A neutral Pd-on-Sn antisite defect (Pd_Sn) in Pd5SnGe [#123] (28-atom cell) was studied in GGA-PBEsol, where its DOS within ~0.4 eV of E_F equals 0.402 states/eV per atom.